Simulation summary

When an In atom (bonded to 5 O at 2.09 to 2.17 Å) in low-density amorphous structure of InGaZnO$_{4}$ at 5.24 grams per cubic centimetre (defect-free, quenched sample 3) is calculated with LAK on r2SCAN geometries (remark: such values missed their lab check, which had only other elements; a learned potential made the glass), the quadrupole coupling C_Q of ¹¹⁵In is 245 MHz.